Simulation summary

PBE0 gives the complex formed by a lanthanum monovacancy and substitutional fluorine on the oxygen site (V_La–F_O) in A-La₂O₃ (remark: F_O–v_La can rearrange into a lower defect) a (2-/3-) level relative to the valence band maximum of 5.63 eV and a (3-/4-) level relative to the valence band maximum of 5.66 eV.